First-principles data

* LuSc$_3$N$_4$ (R$\bar{3}$m): r2SCAN volumetric mass density 6.41 g/cc, E$_{compound}$ − E$_{competing}$ phases 17 meV/atom, atomization energy per atom 6.58 eV atom⁻¹
* CdAl2Te4 (I-42m): r2SCAN volumetric mass density 4.90 g/cc, E$_{compound}$ − E$_{competing}$ phases 18 meV/atom, atomization energy per atom 3.04 eV atom⁻¹; vs experiment: CdAl2Te4 (defect chalcopyrite, I-4): density 5.1 g/cm³ (structure uncertain)
* KNi12B6 (R-3m): r2SCAN volumetric mass density 6.97 g/cc, E$_{compound}$ − E$_{competing}$ phases 40 meV/atom, atomization energy per atom 5.17 eV atom⁻¹, density of states at the Fermi level 0.45 per eV per atom
* KYSiSe$_4$ (P2$_1$): r²SCAN+rVV10 volumetric mass density 4.08 g/cc, E$_{compound}$ − E$_{competing}$ phases -35 meV/atom, atomization energy per atom 4.41 eV atom⁻¹
* Ba$_2$Pt$_2$Ag (Cmce): r2SCAN volumetric mass density 9.75 g/cc, atomization energy per atom 4.34 eV atom⁻¹, density of states at the Fermi level 0.517 per eV per atom
* YO (Fm-3m): r²SCAN+rVV10 volumetric mass density 6.37 g/cc, E$_{compound}$ − E$_{competing}$ phases 195 meV/atom, atomization energy per atom 6.67 eV atom⁻¹, density of states at the Fermi level 0.38 per eV per atom
* CoAlO$_3$ (R3c): r2SCAN volumetric mass density 5.24 g/cc, E$_{compound}$ − E$_{competing}$ phases 12 meV/atom, atomization energy per atom 5.67 eV atom⁻¹
* YMgIn (P$\bar{6}$2m): PBE volumetric mass density 4.92 g/cc, E$_{compound}$ − E$_{competing}$ phases -88 meV/atom, atomization energy per atom 3.09 eV atom⁻¹, density of states at the Fermi level 0.16 per eV per atom
* Mg2IrH7 (R-3m): r2SCAN volumetric mass density 4.07 g/cc, E$_{compound}$ − E$_{competing}$ phases 3 meV/atom, atomization energy per atom 3.07 eV atom⁻¹
* T2-Mo$_5$SiB$_2$: r2SCAN volumetric mass density 8.74 g/cc, E$_{compound}$ − E$_{competing}$ phases 2 meV/atom, atomization energy per atom 6.06 eV atom⁻¹, density of states at the Fermi level 0.57 per eV per atom; vs experiment: density 8.8 g/cm³ (T2, tetragonal D8)
* Rh$_7$Si$_6$Te$_8$ (P2$_1$/c): r²SCAN+rVV10 volumetric mass density 7.79 g/cc, E$_{compound}$ − E$_{competing}$ phases 17 meV/atom, atomization energy per atom 4.82 eV atom⁻¹, density of states at the Fermi level 0.25 per eV per atom
* Ba$_2$Rh$_3$Pt (R$\bar{3}$m): r2SCAN volumetric mass density 10.52 g/cc, atomization energy per atom 4.69 eV atom⁻¹, density of states at the Fermi level 0.781 per eV per atom
* CaCu$_5$ (P6/mmm): r2SCAN volumetric mass density 6.72 g/cc, atomization energy per atom 3.71 eV atom⁻¹, density of states at the Fermi level 0.384 per eV per atom
* KIr$_2$B$_2$ (I4/mmm): r²SCAN+rVV10 volumetric mass density 8.27 g/cc, atomization energy per atom 6.02 eV atom⁻¹, density of states at the Fermi level 0.24 per eV per atom
* NbS$_2$ (P$\bar{6}$m2): optB86b-vdW volumetric mass density 4.18 g/cc, density of states at the Fermi level 0.908 per eV per atom; vs experiment: NbS2 (phase not stated): density 4.4 g/cm³
* Cs$_2$Sn$_2$O$_3$ (I2$_1$3): r²SCAN+rVV10 volumetric mass density 5.18 g/cc, E$_{compound}$ − E$_{competing}$ phases -47 meV/atom, atomization energy per atom 4.06 eV atom⁻¹; vs experiment: Cs2Sn2O3 (orthorhombic, Pnma): density 4.84 g/cm³